First-principles data

freestanding (011)-oriented Hf<sub>0.5</sub>Zr<sub>0.5</sub>O<sub>2</sub> thin film 16 cation layers thick, cut from the ferroelectric orthorhombic Pca2_1 phase, polar c axis, layer-by-layer Hf/Zr ordering, no adsorbates / r²SCAN+rVV10 (remark: not checked against measurements; it may have no barrier to the lower form; only metastable) / mid-film polar off-centering as a proportion of bulk, measured along the bulk off-centering direction: 63 % / magnitude of the in-plane cation–anion polar displacement at the film center: 0.189 Å / polar displacement Δz (cation minus anion) in the central layers of the slab, toward the positive surface: 0.066 Å
a free-standing (110) film of 8 cation layers cut from polar orthorhombic (Pca21) ZrO2, polar axis c, with 1 × (3 O replaced by 2 N) on each face per 37 Å² cell / r²SCAN+rVV10 (remark: not checked against measurements) / mid-film polar off-centering as a proportion of bulk, measured along the bulk off-centering direction: 77 % / magnitude of the in-plane cation–anion polar displacement at the film center: 0.222 Å